{"formula": "ilmenite-type MgGeO3", "sg": "R-3", "xc": "DFT (LDA)", "effective mass of electrons [m0]": 0.35}
{"formula": "MgZn3S2Se2", "sg": "P3m1", "xc": "HSE06@PBE", "calculated band gap E_g [eV]": 2.85}
{"formula": "Li2AuZnCd4", "sg": "R3m", "xc": "DFT-PBE", "DOS within ~0.2 eV of E_F [states/eV per atom]": 0.282}
{"formula": "NaV7O12", "sg": "R-3", "xc": "DFT-r2SCAN", "magnetic moment [Bohr magnetons per atom]": 0.60}
{"formula": "Sr2RuO2S2", "sg": "Imm2", "xc": "DFT-PBE", "a [angstrom]": 3.872, "b [angstrom]": 4.618, "c-axis lattice parameter [angstrom]": 14.52, "density [g cm⁻³]": 4.765, "mean NN distance [angstrom]": 2.316}
{"formula": "ordered CdTe0.75Se0.25", "sg": "P-43m", "case": "shear strain of +3.6% between the [001] and [110] directions", "xc": "DFT-PBEsol", "mean NN distance [angstrom]": 2.716, "min. Cd–1NN distance [angstrom]": 2.667, "longest Cd bond length in the first coordination shell [angstrom]": 2.813}
{"formula": "KLaTi2O6", "sg": "Amm2", "case": "uniaxial [100] strain of +2%", "xc": "DFT-PBEsol", "longest Ti bond length in the first coordination shell [angstrom]": 2.052, "mean transverse strain ε_trans [%]": -0.561}
{"formula": "ordered Sn0.25Si0.75", "sg": "Fmm2", "case": "uniaxial [001] strain of +1%", "xc": "DFT-PBEsol", "cell volume per atom [Å³ per atom]": 24.6}